{"compound": "rutile (titanium(IV) oxide)", "system": "Rh incorporated on the Ti sublattice, charge +2, spin 3/2, about C2 symmetry, nucleus: Rh with 6 O at 1.82 to 1.97 Å, part of the defect and with the most spin", "method": "HSE06", "remark": "transition-metal guests' couplings missed their lab check; the ground state is unsure; the orbital term is left out, and may be large", "smallest-magnitude eigenvalue of the ¹⁰³Rh hyperfine tensor A [MHz]": 28.9, "¹⁰³Rh principal hyperfine coupling of intermediate magnitude [MHz]": 29.0, "rhodium-103 principal hyperfine constant largest in magnitude [MHz]": 36.1, "core-polarization part of the isotropic ¹⁰³Rh hyperfine coupling [MHz]": 10.0}
{"compound": "3C-carborundum", "system": "Rh incorporated on the Si sublattice, 3C polytype, charge 0, spin 1/2, about C3v symmetry, nucleus: Rh with 4 C at 1.99 to 2.03 Å, part of the defect and with the most spin", "method": "HSE06", "remark": "transition-metal guests' couplings missed their lab check; the orbital term is left out, and may be large", "smallest-magnitude eigenvalue of the ¹⁰³Rh hyperfine tensor A [MHz]": -25.8, "¹⁰³Rh principal hyperfine coupling of intermediate magnitude [MHz]": 40.0, "rhodium-103 principal hyperfine constant largest in magnitude [MHz]": 40.0, "core-polarization part of the isotropic ¹⁰³Rh hyperfine coupling [MHz]": 5.99}